Simulation summary

* Cu2MgSiTe3S [#8], carriers: electrons: PBEsol, with the gap widened to HSE06's electronic dielectric constant with a scissor shift to the HSE06 band gap 8.0, static dielectric constant ε_0 with a scissor correction to the HSE06 gap 10.1